Calculated properties

[r2SCAN] KNa2NiO2 in P21/c: conduction-band effective mass along the [101] axis = 10 m₀